Computed values

Calculations on the band of the symmetric As-H stretch of AsH2 bonded to Si (mixed with the Si-H stretch of SiH bonded to three Si; one mode per cell) at the reacting site after the step AsH3(g) → AsH2* + H* (at two bonded surface atoms (bare Si and bare Si)) on otherwise H-terminated Si(110) (lateral cell size 1.3 nm²) with DFT-PBEsol (remark: the product may have lower forms) yield an average length of the stretching bonds of 1.533 Å.

Calculations on the band of the antisymmetric C-H stretch of CH3 bonded to C (5 modes per cell) at the reacting site before the step O-H* + O-Hf(NEtMe)3* → (O)2Hf(NEtMe)2* + HNEtMe (earlier: Hf(NEtMe)4 binds at O-H and loses NEtMe as HNEtMe) on amorphous SiO2 surface with 4.1 OH groups per nm² (lateral cell size 1.5 nm²) with r2SCAN+rVV10 (remark: one small patch, and a learned potential made the glass) yield an average length of the stretching bonds of 1.093 Å and a Cartesian force constant of the bonded pair projected onto the bond axis of 29.9 eV/Å².

With r2SCAN+rVV10, we obtain for the band of the symmetric C-H stretch of CH3 bonded to N (mixed with the C-H stretch of CH3 bonded to N; 2 modes per cell) at the reacting site after the step N-H* + HfCp(NMe2)3 → N-Hf(C5H5)(NMe2)2* + HNMe2 on β-Si3N4(0001) with surface densities of 6.0 nm⁻² for NH2 and 6.0 nm⁻² for NH (lateral cell size 1.5 nm²) (remark: the product may have lower forms) an average length of the stretching bonds of 1.103 Å, a Cartesian force constant of the bonded pair projected onto the bond axis of 26.8 eV/Å² and a contrib. of named motion to band of 79 %.

With DFT-PBEsol, we obtain for the band of the Hf-O stretch of O bonded to C and Hf (one mode per cell) at the reacting site after the step O-H* + Hf(MeCp)2Me(OMe) → O-Hf(MeCp)2(OMe)* + CH4 on hydroxylated α-Al2O3(0001) slab bearing 15.3 bridging OH per square nanometer of surface (lateral cell size 1.4 nm²) (remark: the product may have lower forms) an average length of the stretching bonds of 2.006 Å.

With DFT-PBEsol, we obtain for the band of the O-H stretch of hydrogen-bonded OH bonded to two Hf (2 modes per cell) at the reacting site before the step O-H* + SiMe3(NMe2) → O-SiMe3* + HNMe2 on hydroxylated monoclinic HfO2(-111) with terminal and bridging OH densities of 2.3 and 2.3 nm⁻² respectively (lateral cell size 1.3 nm²) an average length of the stretching bonds of 1.030 Å.

With DFT-PBEsol, we obtain for the band of the O-H stretch of OH bonded to two La (mixed with the O-H stretch of OH bonded to three La; one mode per cell) on hydroxylated h-La2O3(0001) (10.0 OH nm⁻²) (lateral cell size 1.2 nm²) (remark: one of several forms of this termination) an average length of the stretching bonds of 0.973 Å.

With rev-vdW-DF2, we obtain for the band of the antisymmetric C-H stretch of CH3 bonded to N (the higher in wavenumber of 2 such; 3 modes per cell) at the reacting site after the step N-H* + Hf(NMe2)4 → N-Hf(NMe2)3* + HNMe2 on AlN(10-10), with one NH2 on each top Al and one H on each top N (0.9 nm² cell) (remark: the product may have lower forms) an average length of the stretching bonds of 1.105 Å.

With DFT-PBEsol, we obtain for the band of the Ge-O stretch of OH bonded to Ge (4 modes per cell) on OH/H-terminated Ge(100)-(2×1) (one of each per dimer, all OH on the same side of the dimer row) (lateral cell size 1.3 nm²) an average length of the stretching bonds of 1.807 Å.

With r2SCAN+rVV10, we obtain for the band of the symmetric C-H stretch of CH3 bonded to Si (3 modes per cell) at the reacting site after the step O-H* + SiMe3(NMe2) → O-SiMe3* + HNMe2 on ZnO(0001) (wurtzite, hydroxylated, bridging OH 5.6/nm²) (lateral cell size 1.1 nm²) (remark: the slab has an unscreened polarization field; the product may have lower forms) an average length of the stretching bonds of 1.096 Å and a Cartesian force constant of the bonded pair projected onto the bond axis of 29.6 eV/Å².

With r2SCAN+rVV10, we obtain for the band of the symmetric Si-C stretch of CH3 bonded to Si (one mode per cell) at the reacting site after the step C-H* + SiMe3(NMe2) → C-SiMe3* + HNMe2 on H/diamond(111) (one H on each outermost C) (lateral cell size 0.9 nm²) (remark: the product may have lower forms) an average length of the stretching bonds of 1.897 Å, a Cartesian force constant of the bonded pair projected onto the bond axis of 12.7 eV/Å² and a contrib. of named motion to band of 78 %.

Calculations on the band of the symmetric Ti-O stretch of O bonded to three Ti (mixed with the motion of the slab's own bonds; the 3rd highest in wavenumber of 3 such; 2 modes per cell) on TiN(111), with a full layer of O in the places of the next N (0.9 nm² cell) with rev-vdW-DF2 (remark: an idealized termination) yield an average length of the stretching bonds of 1.963 Å.

Calculations on the band of the C-C stretch of CH bonded to C and Si (one mode per cell) at the reacting site after the step C2H2(g) → C2H2* (at the two atoms of one dimer (bare Si and bare Si)) on otherwise H-covered 3C-SiC(001)-2×1 (lateral cell size 1.5 nm²) with DFT-PBEsol (remark: the product may have lower forms) yield an average length of the stretching bonds of 1.363 Å.

Calculations on the band of the antisymmetric C-H stretch of CH3 bonded to three Ru (one mode per cell) at the reacting site before the step Me* + H* → CH4 (earlier: CH4 dissociates at a bond to H) on bare Ru(0001) (1.0 nm² cell) with r2SCAN+rVV10 yield an average length of the stretching bonds of 1.120 Å and a Cartesian force constant of the bonded pair projected onto the bond axis of 23.9 eV/Å².